At the a collision-limit estimate on ωB97M-V//PBE0-D3(BJ) level, the gas-phase reaction Fe(dmae)2 → Fe(dmae) + dmae (dmae: 2-dimethylaminoethoxo) (remark: not checked against measurements; the functionals disagree widely; a ground state's spin is unsure) shows an upper limit of log10 k∞ (k∞ in s⁻¹) at 200 °C of -30.7, an upper limit of log10 k∞ (k∞ in s⁻¹) at 300 °C of -21.7 and an upper limit of log10 k∞ (k∞ in s⁻¹) at 400 °C of -15.3.
According to HSE06 on r2SCAN+rVV10 geometries, non-polar orthorhombic (Pbcn) HfO2 with Sn on 6.25% of the cation sites and uncompensated vacancies on 3.12% of the O sites (stress-free, one quasi-random Hf30Sn2O62 cell) (remark: not checked against measurements) has a highest occupied level relative to that of the polar Pca2_1 phase, aligned at the anions of -0.24 eV and a CBM relative to the polar Pca21 phase's CBM, anion-aligned of 0.43 eV.
According to r2SCAN+rVV10, the reaction Ru(tmm)(CO)3 → Ru(tmm)(CO)2* + CO* (Ru(tmm)(CO)3 = tricarbonyl(trimethylenemethane)ruthenium) at a full inhibitor layer of 1-hexyne (bound by BuCCH → C6H9* + ½ H2; 6.1 per nm²), less one molecule per cell, on clean Cu(111) (lateral cell area: 1.48 nm²) (remark: the inhibitors move aside, over an unknown barrier) has a reacting Ru-C distance at the transition state of 2.86 Å and a reacting C-Cu distance at the transition state of 2.30 Å.
According to ωB97M-V//ωB97X-D3(BJ), NCO⁻ formation from gaseous SbCl2(NCO) by electron-induced ion-pair dissociation, leaving SbCl2⁺ (remark: not checked against measurements) has a reaction threshold energy from thermochemistry at 0 K of 8.16 eV.
According to DD-PBE0, fluorine substituting for oxygen in amorphous indium gallium zinc oxide (In:Ga:Zn = 2:1:2) (remark: a learned potential made the glass; not checked against measurements) has a width (standard deviation) of the distribution over sites of V_O filling energies (from half a molecule of F2, charge going from +2 to +1, E_F = E_CBM) of 0.52 eV.
At the scalar-relativistic ωB97M-V level, a two-atom system of uncharged Al and Br in free space (for the lowest-energy unrestricted determinant found) (remark: unlike r2SCAN's) shows a net number of unpaired electrons at 0.3 Å of 2, a net number of unpaired electrons at 0.45 Å of 2 and a net number of unpaired electrons at 0.5 Å of 2.
According to rev-vdW-DF2//r2SCAN+rVV10, the reaction ZrCp(NMe2)3 → C11H22N3Zr* + H* (by C-H scission; ZrCp(NMe2)3 = (cyclopentadienyl)tris(dimethylamido)zirconium) on clean W(110) (lateral cell area: 1.13 nm²) (remark: not checked against measurements) has a ΔE_r for forming the adsorbed products from the non-interacting reactants of -3.97 eV.
At the transition-state theory on HSE06-D3(BJ)//r2SCAN+rVV10 level, MoF6 adsorbed on a full inhibitor layer of ethanol (bound by EtOH + OH* → C2H5O* + H2O; 5.4 per nm²) on non-crystalline Al2O3 with 7.2 surface OH groups per square nanometer (in-plane cell area 1.11 nm², pressure of the gas 10 Pa) (remark: not checked against measurements; one patch of a glass that a learned potential made; the adsorbed precursor has a lower state, perhaps behind a barrier; the slab has a lower form; with estimated vibrations) shows a common logarithm of the fraction of sites occupied by the intact molecule at equilibrium at 400 °C, disregarding reactions of -11.5.